Compound & Symmetry & Theory & Result \\
\hline
AlMgKF$_{6}$ & Imma, No. 74 & DFT-r2SCAN & valence-band separation E$_{v1}$ − E$_{v2}$ 0.00 eV \\
Mg8RhGe2 & C2/m & DFT-r2SCAN & interband imaginary permittivity ε″ at 0.5 eV 33; interband imaginary permittivity ε″ at 0.75 eV 24; interband imaginary permittivity ε″ at 1 eV 25; interband imaginary permittivity ε″ at 1.25 eV 34; interband imaginary permittivity ε″ at 1.5 eV 34; interband imaginary permittivity ε″ at 2 eV 30 \\
RhAuF$_{5}$ & C2/c, No. 15 & DFT-r2SCAN & fully spin-polarised energy range at the top of the valence band 0.07 eV; fully spin-polarised energy range at the bottom of the conduction band 0.91 eV \\
WRb$_{3}$H$_{7}$ & Fmm2, No. 42 & r2SCAN shifted to the HSE06 gap & static refractive index n(0) 1.76; ε$_{inf}$ 3.09; refractive index at 589 nm 1.81; birefringence in the long-wavelength limit 0.010; birefringence at 589 nm 0.017; photon energy at which the direct absorption coefficient reaches 1 μm⁻¹ 2.91 eV \\
IrRh$_{4}$La$_{7}$ & Cm, No. 8 & DFT-r2SCAN & stiffness coefficient c$_{46}$ 1.6 GPa \\
Cu$_{3}$NiBa$_{2}$Si$_{2}$ & P3m1, No. 156 & DFT-r2SCAN & ω$_{p}$ 3.92 eV; r.m.s. Fermi speed 5.56 ×10⁵ m/s; ρ·λ 19.4 ×10⁻¹⁶ Ω m²; lowest plasma frequency ω$_{p}$ 2.24 eV; max. plasma freq. 4.53 eV; ρλ product along the best axis 15.2 ×10⁻¹⁶ Ω m² \\
Sc4RhIn3 & P4/mmm & DFT-r2SCAN & mean net atomic charge of Sc from Bader analysis 1.37 e; mean net atomic charge of Rh from Bader analysis -1.85 e; mean net atomic charge of In from Bader analysis -1.20 e \\
IrCdAsO$_{6}$ & P$\bar{3}$1c, No. 163 & DFT-r2SCAN & Cd 4d PDOS at E$_{F}$ (states/eV/Cd atom) 0.005; Ir 5d PDOS at E$_{F}$ (states/eV/Ir atom) 0.82; As 4s PDOS at E$_{F}$ (states/eV/As atom) 0.015; As 4p PDOS at E$_{F}$ (states/eV/As atom) 0.013; O 2p PDOS at E$_{F}$ (states/eV/O atom) 0.11 \\
CaGe & Cmcm & DFT-r2SCAN & mean imaginary dielectric constant ε₂ due to interband transitions at wavelengths of 800 to 2500 nm 7.1 \\
Nd2Tc2O7 & Fd-3m & DFT-r2SCAN & stiffness coefficient c$_{11}$ 305 GPa; stiffness coefficient c$_{12}$ 143 GPa; stiffness coefficient c$_{44}$ 104 GPa \\
GeSiSe$_{3}$ & C2/m, No. 12 & r2SCAN+rVV10 & m$_{e}$* 0.37 m_0 \\
SnGa$_{2}$SrO$_{6}$ & R$\bar{3}$, No. 148 & r2SCAN + SOC & spin-splitting energy ΔE (VB) 0.00 meV; valence-band spin-splitting coefficient α 0.00 eV Å; CB spin splitting 0.00 meV; conduction-band spin-splitting coefficient α 0.00 eV Å \\